Calculated properties

compound, symmetry, theory, result
CoV₂O₅, "C2/c, No. 15", r2SCAN+U, density 4.14 g/cm³
Cs₂AgMnTe₄, "I4̄m2, No. 119", r2SCAN+rVV10, density 5.51 g/cm³; cohesive energy of the solid 3.04 eV/atom; Fermi-level density of states 0.09 per eV per atom